First-principles data

formula  case  method  remark  result
Si(100)-(2×1) surface with all dimers doubly occupied by Br (one per dimer atom)  one impact of a neutral 25 eV Ar atom, impinging along the normal 0.1 Å from the centre of the widest gap in the top atoms, path 1.90 Å from Si at depth 1.2 Å and 0.15 Å from Si at depth 2.5 Å below the top, 0 K substrate  r2SCAN+rVV10 on r2SCAN geometries  not checked against measurements; the slab is thin for this impact; not converged with the k-mesh; one trajectory, not a mean  permanent energy change from the Ar impact (relaxed slab with the Ar and any ejected species at rest, vs. untouched slab and free projectile) 11.11 eV
reconstructed F-terminated a-Al2O3 surface  one impact of a neutral 25 eV Ar atom, 0° incidence (along the normal), aimed 0.1 Å from the top Al atom, passing an F 1.3 Å above the top at 0.84 Å and an Al at the top at 0.10 Å, slab temperature 0 K  r2SCAN  not checked against measurements; one trajectory, not a mean; a learned potential made the glass  energy of the relaxed post-impact slab and all outgoing species at rest, relative to the initial slab plus the isolated projectile 1.40 eV